Simulation summary

When TaNbCS2 (No. 156) is calculated with r2SCAN+rVV10, the partial DOS of Ta 5d states at EF per eV and Ta atom is 0.34, the partial DOS of Nb 4d states at EF per eV and Nb atom is 0.42, the partial DOS of C 2p states at EF per eV and C atom is 0.12 and the partial DOS of S 3p states at EF per eV and S atom is 0.23. When Mg5Ag4Sn (No. 123) is calculated with r2SCAN meta-GGA, the elastic tensor component C11 is 80.7 GPa, the elastic tensor component C12 is 55.9 GPa, the elastic tensor component C13 is 58.1 GPa, the elastic tensor component C33 is 69.5 GPa, the elastic tensor component C44 is 27.2 GPa and the elastic tensor component C66 is 43.0 GPa. We ran r2SCAN meta-GGA on LaCuAl3 (I-4m2) and found that its calculated bandgap energy is 0.0 eV. When NaCeP2Se6 (No. 14) is calculated with r2SCAN+rVV10, the calculated bandgap energy is 1.0 eV. When Sr4Ga(CN2)N3 (No. 14) is calculated with r2SCAN meta-GGA, the ⟨q_Bader⟩(Sr) is 1.49 e, the ⟨q_Bader⟩(Ga) is 1.20 e, the ⟨q_Bader⟩(C) is 1.62 e and the ⟨q_Bader⟩(N) is -1.75 e. When HfAu4Al2 (No. 166) is calculated with r2SCAN meta-GGA, the width of the photon-energy range with hyperbolic dispersion is 0.00 eV and the average interband contribution to Im(ε) in the 800–2500 nm range is 44. We ran r2SCAN+U on TlCoSbF6 (No. 143) and found that its Js is 0.23 T. When Hf3N4 (Fd-3m) is calculated with r2SCAN meta-GGA, the ⟨q_Bader⟩(Hf) is 2.44 e and the ⟨q_Bader⟩(N) is -1.83 e. We ran r2SCAN meta-GGA on Zr3Rh5 (No. 63) and found that its elastic tensor component C11 is 256 GPa, its elastic tensor component C12 is 174 GPa, its elastic tensor component C13 is 145 GPa, its elastic tensor component C22 is 231 GPa, its elastic tensor component C23 is 181 GPa and its elastic tensor component C33 is 278 GPa. When Zr3Ti2Al4 (No. 12) is calculated with r2SCAN meta-GGA, the elastic tensor component C11 is 155 GPa, the elastic tensor component C12 is 97.0 GPa, the elastic tensor component C13 is 60.9 GPa, the elastic tensor component C22 is 194 GPa, the elastic tensor component C23 is 50.6 GPa and the elastic tensor component C33 is 199 GPa. We ran r2SCAN meta-GGA on Cs2Rb4Au2O (No. 139) and found that its Cs-site Vzz is -8.35 ×10²¹ V/m², its quadrupole asymmetry parameter for cesium is 0.00, its Cs NQCC (absolute value) is 0.693 MHz, its maximum cesium nuclear quadrupole resonance (NQR) frequency is 0.148 MHz, its Rb-site Vzz is -6.27 ×10²¹ V/m² and its quadrupole asymmetry parameter for rubidium is 0.22. When Bi2CuO3(SO4) (No. 15) is calculated with r2SCAN meta-GGA, the K/G is 2.57, the longitudinal sound velocity vL is 3.64 km/s, the S-wave velocity VS is 1.84 km/s, the average sound speed v_avg is 2.06 km/s, the θD is 257 K and the minimum lattice thermal conductivity is 0.71 W m-1 K-1.